First-principles data

Calculations on ordered Mg0.5Cd0.125Hg0.125Zn0.25Se (space group Pm) with AK13 yield a calculated Eg^dir of 2.154 eV. Calculations on Sr2ScAuO6 (space group Fm-3m) (under an applied pressure of 6 GPa) with mTASK yield a calculated Eg^dir of 2.500 eV. With hybrid DFT (HSE06), we obtain for Ga4Al2N5P (space group Cm) (under an applied pressure of 2 GPa) a calculated Eg^dir of 1.099 eV and a median photon energy hν for optical transitions of 7.880 eV. Calculations on TeSeO4 (space group Ima2) with DFT-PBEsol yield a calculated Eg^dir of 2.853 eV. Calculations on LiAgAl2Se4 (space group I-4) (on the lattice of LiAgGa2Se4) with DFT (LDA) yield a calculated Eg^dir of 1.865 eV. With hybrid DFT (HSE06), we obtain for ordered Sc0.2Al0.4Ga0.4N (space group I-4m2) (under biaxial strain of -0.5% in the (001) plane) a calculated Eg^dir of 3.671 eV, an elastic strain energy of 0.499 meV/atom and a half-trace of the in-plane stress tensor (compression negative) of -1.250 GPa. With r2SCAN+D3(BJ), we obtain for C2N4O4Te3 (space group C2/c) (+2.4% uniaxial strain along [010], other dimensions held) (remark: doubtful: the cell isn't fully relaxed) a calculated Eg^dir of 0.809 eV. Calculations on PdGeS4 (space group P2/m) with rev-vdW-DF2 (remark: doubtful: the gap is so narrow that the bands may be crossed or inverted) yield a calculated Eg^dir of 0.572 eV. With DFT (r2SCAN), we obtain for Ga2AlP3 (space group Cm) (at 3 GPa) a calculated Eg^dir of 1.974 eV. Calculations on Sb4TeSe3Cl4 (space group P3m1) (under biaxial strain of -2.4% in the (0001) plane) with HSE06+D3 yield a calculated Eg^dir of 1.722 eV, a hole effective mass mh* harmonically averaged over directions of 0.995 m₀, an elastic strain energy of 5.568 meV/atom and a half-trace of the in-plane stress tensor (compression negative) of -1.258 GPa. With DFT (r2SCAN), we obtain for ordered Ga0.25Al0.75P0.5As0.5 (space group Cmm2) a calculated Eg^dir of 1.596 eV. With HSE06+D3, we obtain for C2H8FN4O4P (space group Cc) (-1.6% uniaxial strain along [001]) a calculated Eg^dir of 6.694 eV, an elastic strain energy of 0.293 meV/atom and an axial stress under uniaxial loading (tensile positive) of -0.272 GPa.